r²SCAN+rVV10 predicts that MgFe3Cu2Al4 [P4/mmm] has a volume of 12.8 Å³/atom.
r²SCAN predicts that tricadmium diphosphide [R-3, #148] has a net magnetic moment of 0.00 μB/atom.